First-principles data

Task: estimate the HSE06 result for WMoO4 (space group P-1, No. 2).
Answer: enthalpy of formation -1.93 eV atom⁻¹

Task: estimate the r2SCAN+rVV10 result for InV3O9 (space group C2/m, No. 12).
Answer: enthalpy of formation -2.42 eV atom⁻¹